crystal & space group & system & method & remark & result \\
\hline
MgO (magnesium oxide) & - & copper-on-magnesium substitution (CuMg), neutral charge state, 1 unpaired electron, defect concentration 1 × 10²⁰ cm⁻³ & r2SCAN + T-matrix and Boltzmann transport & this method missed its lab check; leaves out scattering by the defect's spin or reorientation & κ_ph at 300 K for a 20 nm phonon-boundary scattering length 17.4 W m-1 K-1; κ_ph at 300 K for a 100 nm phonon-boundary scattering length 26.7 W m-1 K-1; κ_ph at 300 K for a 1000 nm phonon-boundary scattering length 35.0 W m-1 K-1 \\
α-Al2O3 & R-3c & silicon-on-aluminum substitution (SiAl), total magnetic moment 1 μB for q = -2 and 0 μB for q = -3 & DFT-r2SCAN & one charge would lose its carrier to a band; this method missed its lab check & charge-state transition level (2-/3-) referenced to the VBM 7.23 eV; charge-state transition level (2-/3-) under the CBM -0.08 eV \\
Nb_6 cluster on the clean m-HfO2(-111) surface & - & lowest-energy structure found, unreacted with the surface & HSE06+D3(BJ)//r2SCAN+rVV10 & the same calculation in r2SCAN+rVV10 missed its lab check; rests on an intact structure that is metastable against reacting with the surface & cluster binding energy per atom vs. separated adatoms on the surface (positive = bound) 2.21 eV \\
gas-phase dissociation Y(NH2)(NEtMe)2⁺ (rearranged) → Y(NEtMe)2⁺ (rearranged) + NH2 & - & - & ωB97M-V//ωB97X-D3(BJ) & not checked against measurements & D(0 K) 2.28 eV \\
uncovered (110) surface of TiO2 with the rutile structure & - & ordered monolayer of the sulfonic acid C18H38O3S (R-SO3H → RSO3* + H*, R = octadecyl, H* on a surface anion), 2.61 molecules per square nanometre, with 1 in the computational cell & BEEF-vdW on rev-vdW-DF2 geometries & this kind of calculation missed its lab check; sensitive to the slab's thickness; such changes were mostly too negative & work function shift ΔΦ on coating (vacuum-level step, excluding band bending) -0.96 eV \\
Si(001)-(2×1) with SB steps having rebonded edges and H passivation away from the reaction site & - & reaction C2H4(g) → C2H4* (addition to dangling bonds; one C atom bonds to each site) at the two atoms of the upper terrace's last dimer (bare Si and bare Si), 4.73 nm² simulation cell & r2SCAN+rVV10 & this method missed its lab check on barriers & surface reaction barrier from the adsorbed reactant, E_act 0.01 eV; relative energy of the transition state (zero = separated reactants) -0.49 eV; reverse barrier 1.88 eV \\
SiHCl3* → SiHCl2* + Cl* over Si-terminated tetragonal MoSi2(112) in the presence of 8.1 CO per nm² & - & periodic surface cell of 1.24 square nanometres & r2SCAN+rVV10//rev-vdW-DF2 & the same calculation in rev-vdW-DF2 missed its lab check on clean surfaces' barriers; the layer has a lower arrangement that the search missed; the barrier may be too high, as the path starts above the reactants' lowest state; the surface itself rearranges; counts from the reactant's rearranged layer; the top may be too high, as its layer is in a higher form than the reactant's; may include a further rebuilding of the surface; a lower path, on which other bonds change too, may exist; it binds differently on the clean surface & transition-state energy relative to that on the clean surface, both referenced to the gas phase 1.30 eV \\
Ge–Ge bond-breaking reaction between water and GeH(OH)2-GeH3 (a cluster representing germanium) under aqueous conditions with NH3 as the assisting species & - & 3 additional explicit water molecules, 1 M etchant, associative mechanism & ωB97M-V/C-PCM//B3LYP-D4 & this method missed its lab check; in ωB97M-V/SMD it lies below a neighboring minimum, so is no barrier from that side & Gibbs free energy of the first transition state (Ge-O bond formation and H transfer) relative to the separated reactants at 25 °C 57.6 kJ/mol \\